{"formula": "bixbyite In2O3", "sg": "Ia-3", "case": "Mg on In's site next to Si on In's site, charge +1, spin 1/2, on the In site with 6 O at a mean 2.18 Å and the In site with 6 O at a mean 2.19 Å, about C1 symmetry, nucleus: Mg with 5 O at 2.06 to 2.15 Å, part of the defect, 2.13 Å from the atom with the most spin", "xc": "DD-PBE0 on HSE06 geometries", "remark": "a lower, rearranged state exists; the isotropic part lacks core polarization", "²⁵Mg Fermi contact term a_iso [MHz]": 2.31, "b(²⁵Mg) = (A∥ − a)/2 [MHz]": -0.27}
{"formula": "bare Al(111) substrate", "case": "ordered monolayer of the phosphonic acid C2H7O3P (R-PO(OH)2 → RPO3H* + ½ H2, R = ethyl), 3.63 molecules per square nanometre, with 1 in the computational cell", "xc": "optB88-vdW on rev-vdW-DF2 geometries", "remark": "not checked against measurements; a thicker slab binds a little more weakly", "energy of reaction per attached molecule starting from the unfunctionalised substrate and the gas (negative if downhill) [eV]": -2.88}
{"formula": "zinc telluride", "case": "K in an interstitial position (K(i))", "xc": "HSE", "remark": "the carriers may be the host's own; a lower state may be missing; a further charge may be stable; this method missed its lab check", "only stable charge state [e]": 1}
{"formula": "amorphous HfO2/monolayer WSe2 stack", "case": "W atom (bonded to 1 H at 1.86 Å and 5 Se at 2.47 to 2.57 Å; bonded to the added H; 3.2 Å into the monolayer WSe2 from the other interface) at a Se vacancy with added 2 H (charge 0; 2.0 Å into the monolayer WSe2 from the interface) in a stack", "xc": "PBEsol ΔSCF on HSE06+D3(BJ) geometries", "remark": "atoms' shifts narrowly missed their lab check; one small model of the interface", "ΔBE (W 4f, same atom, with defect minus without) [eV]": 0.07, "initial-state term of ΔEB(W 4f) relative to the same atom in the defect-free model [eV]": 0.09, "final-state contribution to the W 4f core-level shift relative to the same atom without the defect [eV]": -0.02}
{"formula": "P42/mnm bct GaN (100) film, free-standing, 6 cation layers", "case": "Miller indices referred to a 5.5 × 5.5 × 3.2 Å cell, 2×1 surface cell, 4 H2O adsorbed per 35 Å² cell on each surface", "xc": "one-shot HSE06 on r2SCAN+rVV10 orbitals and geometries", "remark": "not checked against measurements; sensitive to the arrangement of H; the k-mesh can miss a band edge", "IP (average of both sides) [eV]": 5.07, "χ (mean of both faces) [eV]": 1.86, "calculated energy gap (counting any surface states) [eV]": 3.21}
{"formula": "the transition state of the gas-phase protolysis TaCp(CO)4 + PH3 → Ta(PH2)(CO)4 + CpH", "case": "singlet path", "xc": "ωB97X-D3(BJ)", "interatomic distance R(H-C) of the incipient bond [Å]": 1.33, "Mayer bond order of the forming H-C bond": 0.49}
{"formula": "B-Nb2O5", "sg": "C2/c", "case": "interstitial F, with the pure elements as reservoirs", "xc": "rev-vdW-DF2 with HSE06 band edges", "remark": "a lower state may be missing; not checked against measurements", "E_form (EF at midgap) [eV]": -0.18, "preferred defect charge q with the electron chemical potential at mid-gap [e]": -1}
{"formula": "α-cristobalite SiO2(101) with 4.9 single silanols per nm²", "case": "reaction Y-O-H* + GaMe3 → Y-O-GaMe2* + CH4 (next cycle's ligand exchange; following O-H* + YCp3 → O-Y(C5H5)2* + CpH and then O-Y(C5H5)2* + H2O → O-Y(C5H5)(OH)* + CpH and then O-Y(C5H5)(OH)* + H2O → O-Y(OH)2* + CpH; the grafted Y is bonded to three O and one OH of the surface), 1.63 nm² cell", "xc": "transition-state theory on HSE06-D3(BJ)//r2SCAN+rVV10 with a ωB97M-V cluster correction", "remark": "r2SCAN+rVV10 missed its lab check on barriers; a surface group had already gained or lost an atom, unlike in the equation; the starting fragment isn't quite the equation's", "base-10 logarithm of the forward reaction rate (s⁻¹ per vacant site) for the gaseous reactant at 1 Torr and 300 °C": -0.8, "base-10 logarithm of the forward reaction rate (s⁻¹ per vacant site) for the gaseous reactant at 1 Torr and 400 °C": -0.6, "log10 of the first-order rate constant in s⁻¹ for barrier crossing from the adsorbed state at 100 °C": -6.8, "log10 of the first-order rate constant in s⁻¹ for barrier crossing from the adsorbed state at 200 °C": -2.5, "log10 of the first-order rate constant in s⁻¹ for barrier crossing from the adsorbed state at 300 °C": 0.3, "log10 of the first-order rate constant in s⁻¹ for barrier crossing from the adsorbed state at 400 °C": 2.2}
{"formula": "amorphous In-Zn oxide (In:Zn = 1:3)", "case": "Zn atom (bonded to 4 O; 3.82 Å from the defect) at an O vacancy (charge +2; the missing O was bonded to 1 In and 2 Zn; nearest metals Zn at 2.2 Å, In at 2.2 Å, Zn at 2.2 Å, Zn at 2.5 Å and Zn at 2.8 Å)", "xc": "LAK on r2SCAN geometries", "remark": "such values missed their lab check; a learned potential made the glass", "nuclear quadrupole coupling constant C_Q of ⁶⁷Zn [MHz]": 15.7}
{"formula": "the reaction CO* → C* + O* on Al-terminated NiAl(100)", "xc": "r2SCAN+rVV10//rev-vdW-DF2", "remark": "the same calculation in rev-vdW-DF2 missed its lab check", "intrinsic activation energy of the surface step, from the adsorbed reactant [eV]": 0.53, "transition-state energy relative to the gas-phase reactant [eV]": -1.51}
{"formula": "(CH3)2NNH2_ad on the iridium (111) facet already bearing Cp ligands at a surface density of 1.9 nm⁻²", "case": "surface cell area 1.61 nm²", "xc": "optB88-vdW//rev-vdW-DF2", "remark": "the same calculation in rev-vdW-DF2 missed its lab check on clean surfaces; the layer has a lower arrangement that the search missed", "surface binding energy of the adsorbate, Eb (negative if bound) [eV]": -1.42}
{"formula": "Si(111), with one OH on each top Si atom", "case": "reaction O-H* + AlMe3 → O-AlMe2* + CH4 (first ligand exchange), 1.15 nm² cell", "xc": "HSE06-D3(BJ)//r2SCAN+rVV10", "remark": "not checked against measurements; includes a rearrangement after desorption", "gaseous product desorption energy [eV]": -0.17}
{"formula": "Al8SbAs7", "sg": "F-43m", "case": "Nb atom occupying an Al lattice site (NbAl), ordered-alloy host, Wyckoff position 16e, coordinated by 4 As atoms (mean bond length 2.48 Å)", "xc": "r2SCAN with HSE06 band edges", "remark": "less sure for a partly filled d or f shell", "transition level ε(+/0) measured from the VBM [eV]": 0.49, "transition level ε(+/0) measured down from the CBM [eV]": 1.17}
{"formula": "reaction Ni(CH2CHCH2)* + H* → Ni* + CH3CHCH2* on Ni(111)", "xc": "r2SCAN+rVV10//rev-vdW-DF2", "remark": "the same calculation in rev-vdW-DF2 missed its lab check; the saddle is only one stage's, and another may be higher; DFT didn't follow the whole path", "Ea relative to separately adsorbed reactants [eV]": 0.74}
{"formula": "reaction 13 Al(CH3CH(CH2)CH3)3(g) + 2 IrF6(g) → Ir2Al9(s) + 4 AlF3(g) + 39 CH3C(CH2)CH3(g) + 39/2 H2(g)", "xc": "ωB97M-V with measured sublimation enthalpies and rev-vdW-DF2's formation energy of the solid", "remark": "this method missed its lab check", "ΔH(298 K) of reaction [eV]": -8.83}
{"formula": "iron substituting for gallium near the interface of amorphous SiO2 on amorphous InGaZnO4", "case": "at a depth of 2.6 Å in amorphous InGaZnO4 from interface 1", "xc": "r²SCAN", "remark": "one site in one model; the glass itself may hold the carrier", "thermodynamic charge-state transition energy (+1/0) measured from the valence band top of amorphous InGaZnO4 [eV]": 0.46}
{"formula": "parallel bilayer of CdI2-type ZnCl2 on PtS2 with its upper layer shifted 5/6 of the cell's long diagonal from AbC CaB stacking", "case": "bottom-up stacking notation with anions in capitals, lattice-matched by strain, the AbC AbC registry lies at 1/3", "xc": "r2SCAN+rVV10", "remark": "not checked against measurements", "ΔE relative to AbC AbC stacking [meV per unit cell]": 35.97, "perpendicular distance between facing atomic planes of neighbouring layers [Å]": 3.456, "potential step (top vacuum minus bottom vacuum) [mV]": 89.5}
{"formula": "amorphous indium gallium oxide with an atomic In:Ga ratio of 1:1", "case": "Ga atom (bonded to 4 O; to 5 O without the defect; 3.95 Å from the defect) at interstitial H (charge -1; as a hydroxyl; nearest metals Ga at 2.3 Å, Ga at 2.6 Å, In at 2.6 Å, Ga at 2.7 Å and In at 2.7 Å)", "xc": "r²SCAN", "remark": "not checked against measurements; a learned potential made the glass; metals trap two of the electrons, and in HSE06 such forms are almost never as stable as charge +1; includes a lasting rearrangement of the glass; without the cell's charged background, about 0.2 eV higher per unit of positive charge; with the core hole its sign may differ", "initial-state ΔBE(Ga 1s) vs. the Ga mean in the defect-free film [eV]": 0.14, "ΔEB(Ga 1s, initial state) with respect to the same site in the defect-free cell [eV]": 0.39}
{"formula": "alpha-quartz germanium oxide", "sg": "P3_121", "case": "Al atom occupying a Ge lattice site neighboring a vacant O site (AlGe–VO), q = 0, S = 1/2, approximately C1 symmetry", "xc": "DD-PBE0 on HSE06 geometries", "N↑ − N↓ summed over all Al atoms [electrons]": 0.00, "N↑ − N↓ summed over all Ge atoms [electrons]": 0.65, "N↑ − N↓ summed over all O atoms [electrons]": 0.34}
{"formula": "the reaction MoH2Cp2* → MoHCp2* + H* on Si-terminated tetragonal MoSi2(112) precovered with 4.8 I per nm²", "case": "1.65 nm² cell", "xc": "harmonic transition-state theory on optB88-vdW//rev-vdW-DF2", "remark": "the same calculation in rev-vdW-DF2 missed its lab check on clean surfaces' barriers; the surface itself rearranges; the layer rearranges into a higher form than its reference, and a lower one may exist; any barrier to entering the layer is left out; may be too fast, as any rise to the separated fragments isn't counted", "log10 of the reactive sticking coefficient at 300 °C, neglecting site blocking by the layer": -2.5}
{"formula": "aluminium nitride", "case": "Ge atom occupying an Al lattice site neighboring a vacant N site (GeAl–VN), net magnetization 1 μB (q = +1), 0 μB (q = 0)", "xc": "HISS", "remark": "such barriers missed their lab check, and real ones can be far lower", "classical electron trapping barrier from configuration-coordinate potential energy curves, defect charge +1 before capture [eV]": 0.94, "Marcus barrier height for electron trapping at the defect with charge +1 [eV]": 0.90}
{"formula": "(La, Na) co-doped BaTiO3 perovskite (1 La and 1 Na on Ba sites per 8 f.u.)", "case": "zero-stress geometry with Cm symmetry, lowest-energy atomic arrangement found, axes chosen so that apc ≤ bpc ≤ cpc", "xc": "PBEsol on r2SCAN+rVV10 geometries", "remark": "not checked against measurements", "mean Z*aa(Ba) [e]": 2.77, "avg. Ba Born effective charge (BEC, bb component) [e]": 2.79, "avg. Ba Born effective charge (BEC, cc component) [e]": 2.79, "mean Z*aa(Na) [e]": 1.21, "avg. Na Born effective charge (BEC, bb component) [e]": 1.23, "avg. Na Born effective charge (BEC, cc component) [e]": 1.23}
{"formula": "hydroxylated m-HfO2(-111) slab with 2.3 singly coordinated and 2.3 bridge-bonded OH groups per nm² of surface", "case": "C atom (in C8H20N2OTa; bonded to 2 H, N and C; one of 2 alike) of the adsorbed product of the step O-Ta(NtBu)(NEt2)2* + H2O → O-Ta(NtBu)(NEt2)(OH)* + HNEt2 (earlier: Ta(NtBu)(NEt2)3 binds at O-H and loses NEt2 as HNEt2), surface coverage 0.76 nm⁻²", "xc": "r2SCAN+rVV10", "remark": "the product may have lower forms", "length of the shortest carbon–hydrogen bond [Å]": 1.09, "maximum bond distance r_max(C–H) [Å]": 1.10, "carbon–nitrogen bond length [Å]": 1.47, "bond length d(C-C) [Å]": 1.52, "height z (z = 0 at the top heavy atom of the adsorbate-free surface) [Å]": 3.1}
{"formula": "product complex of the gas-phase ligand exchange Mo((CH3)3CN)2(N(CH3)2)2 + SiH2Cl2 → MoH((CH3)3CN)2(N(CH3)2) + SiHCl2N(CH3)2", "case": "spin-zero state", "xc": "ωB97X-D3(BJ)", "Mo–N separation for the bond that undergoes scission in the reaction [Å]": 2.21, "Mayer bond order of the reaction's scissile Mo–N bond": 0.46, "Si–H separation for the bond that undergoes scission in the reaction [Å]": 4.15, "Mayer bond order of the reaction's scissile Si–H bond": 0.00, "Mo–H distance (bond formed in the reaction) [Å]": 1.70, "molybdenum-hydrogen bond order from Mayer analysis for the bond that the reaction forms": 0.82}